The reaction O-TaCl4* + H2O → O-TaCl3(OH)* + HCl (co-reactant's ligand exchange; following O-H* + TaCl5 → O-TaCl4* + HCl; the grafted Ta is bonded to one O of the surface; one surface proton has also moved) on OH-covered a-Ta2O5 with 4.7 OH sites per nm² (slab area 1.27 nm² per cell) was studied in r2SCAN+rVV10 (remark: one patch of a glass that a learned potential made; the reference surface relaxed to a lower form), where its slab HOMO energy vs. vacuum before reaction equals -7.70 eV, its slab LUMO energy relative to vacuum before the reaction step equals -4.27 eV, its energy of the slab's highest occupied state with respect to vacuum after reaction and desorption of any gaseous byproduct equals -7.17 eV and its slab LUMO energy relative to vacuum after the reaction step (any gaseous product removed) equals -3.47 eV.
Within r2SCAN+rVV10, the reaction Sn(NMe2)4 → Sn(NMe2)3* + NMe2* (dissociative adsorption) on Si(100)-p(2×2), bare, with buckled dimers (slab area 1.18 nm² per cell) (remark: its k-points omit Γ, so the gap may be too wide) is found to have a slab HOMO energy vs. vacuum before reaction of -5.35 eV and a slab LUMO energy relative to vacuum before the reaction step of -4.91 eV.
The etch step (*N)2SiF2 + HF(g) + HF(g) → (*N)SiF3 + *NH + HF(g) (HF breaking the Si-N back bond, with a second HF as the proton's relay; once the site has reacted with 1 HF) on β-Si3N4(10-10) with surface group densities of 4.5 nm⁻² for NH2 and 4.5 nm⁻² for NH (supercell cross-section 1.32 nm²) was studied in r2SCAN+rVV10, where its slab HOMO energy vs. vacuum before the reaction step equals -4.94 eV, its lowest unoccupied level of the slab relative to the vacuum level before reaction equals -0.83 eV and its dipole change Δμ per cell along the outward surface normal (TS minus starting surface) equals -0.41 e Å.
The etch step F2(g) → F (on a further Ge and a further Ge) + F (on the site's neighbour Ge), with the surface's Ge-Ge parted (the first reaction of F2 near the Ge-Ge back bond of (*Ge)2(*GeF)GeF) on (2×1) Ge(100) with one fluorine atom chemisorbed on each atom of the surface dimers (supercell cross-section 1.28 nm²) was studied in r2SCAN+rVV10 (remark: its k-points omit Γ, so the gap may be too wide), where its slab HOMO energy vs. vacuum before the reaction step equals -7.30 eV and its lowest unoccupied level of the slab relative to the vacuum level before reaction equals -5.94 eV.